Computed values

Q: What does HSE06 (relaxed in HSE06) give for the O<sub>2</sub> interstitial in amorphous InGaZnO<sub>4</sub> with a low mass density of 5.24 g cm⁻³ (at a site next to a void, relaxing in charge state 0 to triplet O<sub>2</sub> with one O not bonded to any metal and the other bonded to Zn at 2.40 Å, Fermi level at the CBM, relative to O<sub>2</sub> gas) (remark: a learned potential made the glass; not checked against measurements, and a related check on crystals missed; without dispersion; one site in one model)?
A: The defect formation energy, q = 0 is 0.18 eV, the defect formation energy, q = -1 is -0.42 eV and the defect formation energy, q = -2 is -0.62 eV.

Q: What does RPBE//rev-vdW-DF2 give for CH3C adsorbed on Si-terminated NbSi2(10-12) (remark: the same calculation in rev-vdW-DF2 missed its lab check)?
A: The formation energy relative to CH<sub>4</sub>(g) and H<sub>2</sub>(g) is 2.03 eV.

Task: estimate the HISS result for oxygen vacancy near the interface of (0001)-oriented Al<sub>0.25</sub>Ga<sub>0.75</sub>N with Al<sub>2</sub>O<sub>3</sub> (interface 2 between Al<sub>0.25</sub>Ga<sub>0.75</sub>N (N face, (000-1)) and amorphous Al<sub>2</sub>O<sub>3</sub>, 1.7 Å into the Al<sub>2</sub>O<sub>3</sub>, 3 Al nearest neighbours, E<sub>F</sub> at VBM (Al<sub>0.25</sub>Ga<sub>0.75</sub>N), with respect to O<sub>2</sub> molecules) (remark: one site in one model; a lower structure may be missing; not checked against measurements).
Answer: formation energy (q = +2) 0.67 eV

Q: What does DFT-r2SCAN give for amorphous indium gallium oxide (2:1 In:Ga) with one O replaced by F (O site with bonds to Ga (1.92, 1.94 Å) and In (2.06 Å) before defect formation, ε<sub>F</sub> at the CBM, μ = ½E(F<sub>2</sub>) and ½E(O<sub>2</sub>)) (remark: a learned potential made the glass; not checked against measurements; one site in one model; includes a lasting rearrangement of the glass)?
A: The defect formation energy, q = +1 is -1.98 eV.

Q: What does DD-PBE0 give for O interstitial in 5:1:6 (In:Ga:Zn) amorphous In-Ga-Zn oxide (at a site where it rests at charge 0 as a peroxide ion, with O bonded to In at 2.17 Å, Zn at 2.21 Å, In at 2.55 Å, and O bonded to In at 2.13 Å, In at 2.38 Å, In at 2.41 Å, Fermi level at the conduction band minimum, against ½O2) (remark: a learned potential made the glass; not checked against measurements, and a related check on crystals missed; a single hole may be bound too weakly; one site in one model)?
A: The defect formation energy, q = -1 is 0.10 eV.

Task: estimate the RPBE//rev-vdW-DF2 result for CH<sub>2</sub>C on the (111) surface of rhodium precovered with 6.0 CO species per nm² (A = 1.01 nm²) (remark: the same calculation in rev-vdW-DF2 missed its lab check on clean surfaces).
Answer: formation energy relative to CH<sub>4</sub>(g) and H<sub>2</sub>(g) 2.46 eV and adsorption energy penalty vs. the clean surface (positive = weaker binding) 0.12 eV

Task: estimate the optB88-vdW//rev-vdW-DF2 result for RuO(dmpd) adsorbed on Ru(10-11) (dmpd: 2,4-dimethylpentadienyl) (remark: the same calculation in rev-vdW-DF2 missed its lab check).
Answer: formation energy referenced to solid Ru and gas-phase CH<sub>4</sub>, H<sub>2</sub>O and H<sub>2</sub> 4.31 eV

Q: What does DFT-r2SCAN give for oxygen vacancy near the a-HfO<sub>2</sub>/a-In<sub>3</sub>GaZn<sub>2</sub>O<sub>8</sub> interface (3.9 Å deep in amorphous In<sub>3</sub>GaZn<sub>2</sub>O<sub>8</sub> measured from interface 2, site bonded to 4 In atoms, Fermi level at its own VBM, O<sub>2</sub> molecules as reservoir) (remark: one site in one model; not checked against measurements)?
A: The formation energy (q = +1) is 3.48 eV and the formation energy (q = 0) is 3.98 eV.

Task: estimate the RPBE//rev-vdW-DF2 result for atomic O adsorbed on Mo/Si-terminated tetragonal MoSi2(110) (remark: the same calculation in rev-vdW-DF2 missed its lab check).
Answer: formation energy relative to H<sub>2</sub>O(g) and H<sub>2</sub>(g) -0.60 eV

Q: What does r2SCAN+rVV10//rev-vdW-DF2 give for CH3CH2O adsorbed on Ir(111) (remark: the same calculation in rev-vdW-DF2 missed its lab check)?
A: The formation energy referenced to gas-phase CH<sub>4</sub>, H<sub>2</sub>O and H<sub>2</sub> is 1.48 eV.

Q: What does r2SCAN+rVV10//rev-vdW-DF2 give for MoO<sub>2</sub>(CH<sub>3</sub>)Br(ads) on Mo(111) (remark: the same calculation in rev-vdW-DF2 missed its lab check)?
A: The formation energy relative to Mo(s), HBr(g), CH<sub>4</sub>(g), H<sub>2</sub>O(g) and H<sub>2</sub>(g) is -5.37 eV.

Task: estimate the DD-PBE0 result for H interstitial in 4:2:3 (In:Ga:Zn) amorphous In-Ga-Zn oxide (site-averaged, E<sub>F</sub> at the CBM, relative to ½H<sub>2</sub>) (remark: a learned potential made the glass; not checked against measurements; some of its traps are shallow in r2SCAN, and may ionise in a larger cell).
Answer: defect formation energy, q = -1 0.39 eV

Q: What does DFT-HSE06 give for the nitrogen-on-oxygen substitutional defect in amorphous indium-gallium-zinc oxide (In:Ga:Zn molar ratio of 1:3:2) (mean over sites, E<sub>F</sub> = E<sub>c</sub>, versus ½N<sub>2</sub> and ½O<sub>2</sub>) (remark: a learned potential made the glass; not checked against measurements, and a related check on crystals missed; a single hole may be bound too weakly)?
A: The defect formation energy, q = 0 is 4.73 eV.

Task: estimate the optB88-vdW//rev-vdW-DF2 result for SiH<sub>2</sub>Cl on Si-terminated CoSi<sub>2</sub>(111) with 16.1 preadsorbed Si atoms per nm² (A = 1.12 nm²) (remark: the same calculation in rev-vdW-DF2 missed its lab check on clean surfaces).
Answer: formation energy referenced to gas-phase SiH<sub>4</sub>, HCl and H<sub>2</sub> -1.56 eV and adsorption energy penalty vs. the clean surface (positive = weaker binding) 0.16 eV

Q: What does optB88-vdW//rev-vdW-DF2 give for CH<sub>3</sub>C(C)O(ads) on Cu(111) (remark: the same calculation in rev-vdW-DF2 missed its lab check)?
A: The formation energy referenced to gas-phase CH<sub>4</sub>, H<sub>2</sub>O and H<sub>2</sub> is 4.46 eV.

Task: estimate the HSE06 (relaxed in HSE06) result for amorphous indium zinc oxide (1:2 In:Zn) with one O replaced by N (at an O site with original Zn–O bond lengths of 1.86, 1.90 and 1.90 Å, E<sub>F</sub> at the CBM, referenced to ½N<sub>2</sub> and ½O<sub>2</sub>) (remark: a learned potential made the glass; not checked against measurements, and a related check on crystals missed; one site in one model).
Answer: defect formation energy, q = +1 5.01 eV, defect formation energy, q = 0 4.51 eV and defect formation energy, q = -1 4.15 eV

Q: What does RPBE//rev-vdW-DF2 give for CH<sub>3</sub>N(CH<sub>3</sub>)CH<sub>2</sub>CHN(CH<sub>3</sub>)CH<sub>3</sub>/NiAl(110) with mixed Al/Ni termination (remark: the same calculation in rev-vdW-DF2 missed its lab check)?
A: The formation energy referenced to gas-phase CH<sub>4</sub>, NH<sub>3</sub> and H<sub>2</sub> is 7.97 eV.

Q: What does DFT-r2SCAN give for a vacant O site near the interface of SiO<sub>2</sub> on both polar faces of GaN (interface 1 between GaN (Ga face, (0001)) and amorphous SiO<sub>2</sub>, 4.4 Å into the SiO<sub>2</sub>, 2 Si nearest neighbours, E<sub>F</sub> at VBM (GaN), with respect to O<sub>2</sub> molecules) (remark: one site in one model; the defect moves or rebonds away from this site; not converged with the cell's size; not checked against measurements)?
A: The formation energy (q = +2) is -0.44 eV.

Task: estimate the DFT-HSE06 result for a vacant O site near the interface of (001)-oriented monoclinic ZrO<sub>2</sub> on amorphous SiO<sub>2</sub> (0.6 Å into the amorphous SiO2 from interface 1, at a site bonded to 1 Si + 1 Zr, Fermi level at the VBM of monoclinic ZrO2, against O2 molecules) (remark: one site in one model; not checked against measurements).
Answer: formation energy (q = +2) -3.23 eV, formation energy (q = +1) 1.25 eV, formation energy (q = 0) 5.22 eV, formation energy (q = -1) 10.22 eV and formation energy (q = -2) 15.84 eV

Q: What does DD-PBE0 give for the chlorine-on-oxygen substitutional defect in amorphous indium-gallium-zinc oxide (In:Ga:Zn molar ratio of 1:4:1) (O site with bonds to Ga (1.83, 1.87 Å) and In (2.25 Å) before defect formation, ε<sub>F</sub> at the CBM, μ = ½E(Cl<sub>2</sub>) and ½E(O<sub>2</sub>)) (remark: a learned potential made the glass; not checked against measurements; one site in one model)?
A: The defect formation energy, q = +1 is 2.57 eV and the defect formation energy, q = -1 is 2.74 eV.

Q: What does HSE06 (relaxed in HSE06) give for amorphous indium zinc oxide (5:1 In:Zn) with one O replaced by F (O site with bonds to Zn (1.87, 1.91 Å) and In (2.03 Å) before defect formation, ε<sub>F</sub> at the CBM, μ = ½E(F<sub>2</sub>) and ½E(O<sub>2</sub>)) (remark: a learned potential made the glass; not checked against measurements; one site in one model; includes a lasting rearrangement of the glass)?
A: The defect formation energy, q = -1 is 0.89 eV.

Q: What does HISS give for interstitial oxygen in amorphous indium zinc oxide (In:Zn = 1:5) (at a site where it rests at charge 0 as a peroxide ion, with O bonded to In at 2.16 Å, In at 2.21 Å, and O bonded to Zn at 1.97 Å, Zn at 2.00 Å, Fermi level at the conduction band minimum, against ½O2) (remark: a learned potential made the glass; not checked against measurements, and a related check on crystals missed; one site in one model)?
A: The defect formation energy, q = 0 is 0.48 eV and the defect formation energy, q = -2 is -1.92 eV.

Q: What does DFT-r2SCAN give for interstitial hydrogen near the Al<sub>2</sub>O<sub>3</sub>/Si(001) heterointerface (0.2 Å into the Si from interface 2, the lower (001) face of Si against Al2O3, bonded to 1 O at charge +1, bonded to 1 Si at charge -1, Fermi level at the VBM of Si, against H2 molecules) (remark: one site in one model; not checked against measurements)?
A: The formation energy (q = 0) is 1.12 eV and the formation energy (q = -1) is 0.89 eV.

Q: What does RPBE//rev-vdW-DF2 give for CH<sub>2</sub>C(CH<sub>2</sub>)C(CH<sub>2</sub>)CH<sub>2</sub>/RuSi(110) (CsCl-type, Ru/Si-terminated) (remark: the same calculation in rev-vdW-DF2 missed its lab check)?
A: The formation energy relative to CH<sub>4</sub>(g) and H<sub>2</sub>(g) is 8.17 eV.

Q: What does RPBE//rev-vdW-DF2 give for CH<sub>2</sub> on Al-terminated Al<sub>3</sub>Ti(110) (remark: the same calculation in rev-vdW-DF2 missed its lab check)?
A: The formation energy relative to CH<sub>4</sub>(g) and H<sub>2</sub>(g) is 1.25 eV.

Task: estimate the RPBE//rev-vdW-DF2 result for MoO<sub>2</sub>(NH<sub>3</sub>)Br<sub>2</sub>* on the Mo/N-terminated β-Mo<sub>2</sub>N(001) surface (remark: the same calculation in rev-vdW-DF2 missed its lab check).
Answer: formation energy relative to Mo(s), HBr(g), NH<sub>3</sub>(g), H<sub>2</sub>O(g) and H<sub>2</sub>(g) -5.17 eV

Q: What does DFT-HSE06 give for amorphous indium gallium oxide (1:2 In:Ga) with one O replaced by F (mean over 3 sites with 2 Ga around the defect's anion, Fermi level at the conduction band minimum, against ½F2 and ½O2) (remark: a learned potential made the glass; not checked against measurements; some sites trap no further electrons)?
A: The defect formation energy, q = +1 is -0.37 eV.

Task: estimate the RPBE//rev-vdW-DF2 result for SiHOC(CH3)(CHC(CH3)(O)) adsorbed on Sc/Si-terminated ScSi(010) (axes c < a < b) (remark: the same calculation in rev-vdW-DF2 missed its lab check; the program warned about an electronic state).
Answer: formation energy referenced to gas-phase CH<sub>4</sub>, H<sub>2</sub>O, SiH<sub>4</sub> and H<sub>2</sub> 4.62 eV

Q: What does HISS give for interstitial hydrogen near the Si<sub>3</sub>N<sub>4</sub>/Si(111) heterointerface (3.3 Å into the amorphous Si3N4 from interface 1, bonded to 1 N at charge +1, bonded to 1 Si at charge -1, Fermi level at the VBM of Si, against H2 molecules) (remark: one site in one model; not checked against measurements)?
A: The formation energy (q = +1) is -0.50 eV and the formation energy (q = -1) is 2.30 eV.

Task: estimate the DD-PBE0 result for molecular O<sub>2</sub> trapped interstitially in an amorphous In/Ga/Zn oxide, In:Ga:Zn = 2:1:1 (at a site next to a void, relaxing in charge state 0 to triplet O<sub>2</sub> with one O not bonded to any metal and the other bonded to Zn at 2.49 Å, Fermi level at the CBM, relative to O<sub>2</sub> gas) (remark: a learned potential made the glass; not checked against measurements, and a related check on crystals missed; without dispersion; one site in one model).
Answer: defect formation energy, q = 0 1.26 eV, defect formation energy, q = -1 0.27 eV and defect formation energy, q = -2 -0.32 eV

Q: What does r2SCAN+rVV10//rev-vdW-DF2 give for Ta(CH2)(CH3) adsorbed on Al-terminated Al3Ta(110) (remark: the same calculation in rev-vdW-DF2 missed its lab check)?
A: The reaction energy of formation from solid tantalum, gaseous CH<sub>4</sub> and gaseous H<sub>2</sub> is 2.17 eV.

Task: estimate the RPBE//rev-vdW-DF2 result for CH<sub>3</sub>CH(CH<sub>2</sub>)NCHCHNCH(CH<sub>3</sub>)CH<sub>3</sub> adsorbed on Ni-terminated δ-Ni<sub>2</sub>Si(100) (axes b < a < c) (remark: the same calculation in rev-vdW-DF2 missed its lab check).
Answer: formation energy referenced to gas-phase CH<sub>4</sub>, NH<sub>3</sub> and H<sub>2</sub> 10.05 eV